First-principles data

Calculations on a vanadium-for-Mo substitution (6-fold site) in tetragonal Mo5Si3 (space group No. 140) (V doping level: 10%) with r2SCAN yield a density of states within about 0.4 eV of the Fermi energy of 0.576 states/eV per atom.
With r²SCAN+D3(BJ), we obtain for a (10-10) slab of ScPd2AgGa2 (space group No. 164) (film 7.6 angstroms in thickness) a specific surface energy of 1.8 J m-2.
With r2SCAN, we obtain for a Se-for-I substitution in Zn3AsBr2I (space group No. 6) (1 in every 4 substituted) a lattice parameter a of 6.730 Å, a b-axis length of 4.002 Å, a unit cell dimension c of 7.317 Å, a ⟨d⟩ from the doped site to its 3 NNs of 2.382 Å and a lattice volume change on a per-atom basis of -3.648 %.
Calculations on a (100) slab of CdVO3 (space group No. 62) (film 7.1 angstroms in thickness) with BEEF-vdW yield a magnetic moment per atom of 0.2 μ_B/atom.
With HSE06, we obtain for RuOs2P12 (space group No. 2) a calculated energy band gap of 2.0 eV.
Calculations on a (001) slab of Ta5Nb6Pd (space group No. 71) (film 6.9 angstroms in thickness) with HSE06 yield a WF of 4.6 eV.
With PET-MAD-S 1.6 (machine-learned potential), we obtain for V2AlC (space group R3m) (remark: without LO-TO splitting) a maximum zone-center phonon frequency (no LO-TO splitting) of 699 cm⁻¹.
With r2SCAN, we obtain for a Cu-for-Mo substitution in alpha-MoTe2 (1 in every 8 substituted) (remark: doubtful) a net magnetic moment of the simulation cell (spin only) of 1 μB and a largest on-site spin moment of 0.223 μB.
With r2SCAN, we obtain for a Hg-for-In substitution in In4AlAs5 (space group No. 82) (1 in every 16 substituted) a calculated maximum gap around the Fermi energy of 0.470 eV and a calculated HOMO-LUMO energy gap ΔE_HL of 0.000 eV.
Calculations on a Li-for-Ag substitution in Ti2Ag (space group No. 139) (1 in every 9 substituted) with PET-MAD-S 1.6 (machine-learned potential) yield a ΔE_sub of 0.5 eV.
Calculations on a neutral O-site vacancy (site 3 of 4) in BaLaNiBiO6 (space group No. 8) (30 atoms per supercell) with PBEsol+U yield a largest on-site spin moment of 1.672 μB.
Calculations on Ti8Ni2CuAg (space group No. 139) with PBEsol yield a formation energy of -0.2 eV/atom.